First-principles data

| Compound | System | Method | Remark | Result |
|---|---|---|---|---|
| 3C-SiC (space group F-43m) with 1.56% of the Si atoms replaced by N (7.6×10²⁰ cm⁻³) | periodic array of neutral dopants, at the undoped r2SCAN lattice, site symmetry 3m, no spin-orbit coupling | LAK on r2SCAN geometries | not checked against measurements | calculated center of gravity of the majority-spin in-gap impurity band relative to the valence-band maximum 1.12 eV; calculated bottom of the majority-spin impurity band in the band gap, measured from the valence band maximum 0.94 eV; calculated in-gap impurity band (IB) upper edge for majority spin (VBM = 0) 1.20 eV; majority-spin in-gap impurity band (IB) filling factor 100 %; N character of the majority-spin in-gap impurity band 36 %; percentage of the dopant-induced majority-spin band in the gap residing on the atoms next to nitrogen 33 % |
| 3C-SiC (F-43m) with Al on 0.926% of the C sites (4.5×10²⁰ cm⁻³) | periodic array of neutral dopants, at the undoped r2SCAN lattice, no spin-orbit coupling | LAK on r2SCAN geometries | not checked against measurements | calculated center of gravity of the majority-spin in-gap impurity band relative to the valence-band maximum 0.99 eV; calculated bottom of the majority-spin impurity band in the band gap, measured from the valence band maximum 0.93 eV; calculated in-gap impurity band (IB) upper edge for majority spin (VBM = 0) 1.05 eV; majority-spin in-gap impurity band (IB) filling factor 100 %; Al character of the majority-spin in-gap impurity band 20 %; percentage of the dopant-induced majority-spin band in the gap residing on the atoms next to aluminum 29 % |
| B-substituted 4H-SiC (P63mc, dopant concentration 7.6×10²⁰ cm⁻³, 1.56% of C positions) | periodic array of neutral dopants, site beside 4 Si (quasi-cubic), at the undoped r2SCAN lattice, site symmetry 3m, no spin-orbit coupling | TASK on r2SCAN geometries | not checked against measurements; another form is close in energy, and other methods may prefer it; its carriers are neither clearly free nor bound; the valence band edge is ill-defined | calculated center of gravity of the majority-spin in-gap impurity band relative to the valence-band maximum 0.07 eV; calculated bottom of the majority-spin impurity band in the band gap, measured from the valence band maximum -0.04 eV; calculated in-gap impurity band (IB) upper edge for majority spin (VBM = 0) 0.21 eV; majority-spin in-gap impurity band (IB) filling factor 78 %; B character of the majority-spin in-gap impurity band 14 %; percentage of the dopant-induced majority-spin band in the gap residing on the atoms next to boron 13 % |
| β-Ga2O3 (C2/m) with Ti on 2.5% of the Ga sites (9.5×10²⁰ cm⁻³) | periodic array of neutral dopants, site beside 6 O, at the undoped r2SCAN lattice, no spin-orbit coupling | TASK on r2SCAN geometries | not checked against measurements | calculated center of gravity of the majority-spin in-gap impurity band relative to the valence-band maximum 3.93 eV; calculated bottom of the majority-spin impurity band in the band gap, measured from the valence band maximum 3.92 eV; calculated in-gap impurity band (IB) upper edge for majority spin (VBM = 0) 3.93 eV; majority-spin in-gap impurity band (IB) filling factor 99 %; Ti character of the majority-spin in-gap impurity band 89 %; percentage of the dopant-induced majority-spin band in the gap residing on the atoms next to titanium 5 % |
| Al-substituted 4H-SiC (P63mc, dopant concentration 7.6×10²⁰ cm⁻³, 1.56% of C positions) | periodic array of neutral dopants, site beside 4 Si (hexagonal), at the undoped r2SCAN lattice, site symmetry 3m, no spin-orbit coupling | HSE06 on r2SCAN geometries | not checked against measurements; another form is close in energy, and other methods may prefer it | calculated center of gravity of the majority-spin in-gap impurity band relative to the valence-band maximum 0.99 eV; calculated bottom of the majority-spin impurity band in the band gap, measured from the valence band maximum 0.73 eV; calculated in-gap impurity band (IB) upper edge for majority spin (VBM = 0) 1.22 eV; majority-spin in-gap impurity band (IB) filling factor 100 %; Al character of the majority-spin in-gap impurity band 20 %; percentage of the dopant-induced majority-spin band in the gap residing on the atoms next to aluminum 30 % |
| 3C-SiC (F-43m) with N on 0.926% of the Si sites (4.5×10²⁰ cm⁻³) | periodic array of neutral dopants, at the undoped r2SCAN lattice, site symmetry 3m, no spin-orbit coupling | DFT-r2SCAN | not checked against measurements | calculated center of gravity of the majority-spin in-gap impurity band relative to the valence-band maximum 0.98 eV; calculated bottom of the majority-spin impurity band in the band gap, measured from the valence band maximum 0.93 eV; calculated in-gap impurity band (IB) upper edge for majority spin (VBM = 0) 1.00 eV; majority-spin in-gap impurity band (IB) filling factor 100 %; N character of the majority-spin in-gap impurity band 36 %; percentage of the dopant-induced majority-spin band in the gap residing on the atoms next to nitrogen 31 % |
| heavily tantalum-doped β-Ga$_2$O$_3$ (C2/m) with dopants occupying 4.17% of the gallium sites (1.6×10²¹ atoms/cm³) | periodic array of neutral dopants, site beside 6 O, at the undoped r2SCAN lattice, no spin-orbit coupling | TASK on r2SCAN geometries | not checked against measurements; dopant states pin the Fermi level, so the carrier count is an estimate | calculated center of gravity of the majority-spin in-gap impurity band relative to the valence-band maximum 4.00 eV; calculated bottom of the majority-spin impurity band in the band gap, measured from the valence band maximum 3.89 eV; calculated in-gap impurity band (IB) upper edge for majority spin (VBM = 0) 4.05 eV; majority-spin in-gap impurity band (IB) filling factor 100 %; Ta character of the majority-spin in-gap impurity band 78 %; percentage of the dopant-induced majority-spin band in the gap residing on the atoms next to tantalum 9 % |
| SnO2 (P42/mnm) with Bi on 2.08% of the Sn sites (5.7×10²⁰ cm⁻³) | periodic array of neutral dopants, at the undoped r2SCAN lattice, no spin-orbit coupling | DFT-r2SCAN | not checked against measurements; its carriers are neither clearly free nor bound | calculated center of gravity of the majority-spin in-gap impurity band relative to the valence-band maximum 1.37 eV; calculated bottom of the majority-spin impurity band in the band gap, measured from the valence band maximum 1.15 eV; calculated in-gap impurity band (IB) upper edge for majority spin (VBM = 0) 1.41 eV; majority-spin in-gap impurity band (IB) filling factor 97 %; Bi character of the majority-spin in-gap impurity band 29 %; percentage of the dopant-induced majority-spin band in the gap residing on the atoms next to bismuth 46 % |
| Ge-doped InP (F-43m, 6.25% of In sites substituted, 1.2×10²¹ cm⁻³) | periodic array of neutral dopants, at the undoped r2SCAN+rVV10 lattice, no spin-orbit coupling | TASK on r2SCAN geometries | not checked against measurements; its carriers are neither clearly free nor bound | calculated center of gravity of the majority-spin in-gap impurity band relative to the valence-band maximum 1.84 eV; calculated bottom of the majority-spin impurity band in the band gap, measured from the valence band maximum 1.36 eV; calculated in-gap impurity band (IB) upper edge for majority spin (VBM = 0) 1.96 eV; majority-spin in-gap impurity band (IB) filling factor 91 %; Ge character of the majority-spin in-gap impurity band 25 %; percentage of the dopant-induced majority-spin band in the gap residing on the atoms next to germanium 41 % |
| heavily titanium-doped β-Ga$_2$O$_3$ (C2/m) with dopants occupying 4.17% of the gallium sites (1.6×10²¹ atoms/cm³) | periodic array of neutral dopants, site beside 6 O, at the undoped r2SCAN lattice, site symmetry m, no spin-orbit coupling | TASK on r2SCAN geometries | not checked against measurements | calculated center of gravity of the majority-spin in-gap impurity band relative to the valence-band maximum 3.94 eV; calculated bottom of the majority-spin impurity band in the band gap, measured from the valence band maximum 3.91 eV; calculated in-gap impurity band (IB) upper edge for majority spin (VBM = 0) 3.96 eV; majority-spin in-gap impurity band (IB) filling factor 100 %; Ti character of the majority-spin in-gap impurity band 89 %; percentage of the dopant-induced majority-spin band in the gap residing on the atoms next to titanium 5 % |
| 3C-SiC (F-43m) containing 1.8×10²¹ cm⁻³ of substitutional B_C (3.7% of the C sublattice) | periodic array of neutral dopants, at the undoped r2SCAN lattice, no spin-orbit coupling | LAK on r2SCAN geometries | not checked against measurements; its carriers are neither clearly free nor bound; the valence band edge is ill-defined | calculated center of gravity of the majority-spin in-gap impurity band relative to the valence-band maximum 0.14 eV; calculated bottom of the majority-spin impurity band in the band gap, measured from the valence band maximum -0.02 eV; calculated in-gap impurity band (IB) upper edge for majority spin (VBM = 0) 0.35 eV; majority-spin in-gap impurity band (IB) filling factor 92 %; B character of the majority-spin in-gap impurity band 17 %; percentage of the dopant-induced majority-spin band in the gap residing on the atoms next to boron 17 % |
| 2H-WS$_2$ (P63/mmc) substitutionally doped with chlorine to 7.7×10²⁰ cm⁻³ (2.08% of the sulfur sites) | bulk layered crystal, periodic array of neutral dopants, at the undoped r2SCAN+rVV10 lattice, no spin-orbit coupling | TASK on r2SCAN+rVV10 geometries | not checked against measurements; its carriers are neither clearly free nor bound | calculated center of gravity of the majority-spin in-gap impurity band relative to the valence-band maximum 1.35 eV; calculated bottom of the majority-spin impurity band in the band gap, measured from the valence band maximum 1.09 eV; calculated in-gap impurity band (IB) upper edge for majority spin (VBM = 0) 1.46 eV; majority-spin in-gap impurity band (IB) filling factor 43 %; Cl character of the majority-spin in-gap impurity band 8 %; percentage of the dopant-induced majority-spin band in the gap residing on the atoms next to chlorine 55 % |